First-principles data

Q: What does TPSS give for monoclinic Au4Pb2As2PSb (Cm) (remark: doubtful: it includes the strain energy of another functional's geometry)?
A: The formation energy per atom is 0.1 eV per atom.

Q: What does DFT (LDA) give for orthorhombic HfZrTi3N5 (Imm2)?
A: The calculated E_gap is 0.0 eV.